[the study of doping limits (r2SCAN+rVV10, against HSE06's band edges)] ZnKP (P6₃/mmc): p-type doping limit above the VBM = -0.98 eV, EC − EF at the n-type doping limit = -0.39 eV
[the study of doping limits (r2SCAN+rVV10, against HSE06's band edges)] ScTlS₂ (P6₃/mmc): p-type doping limit above the VBM = -1.10 eV, EC − EF at the n-type doping limit = 0.31 eV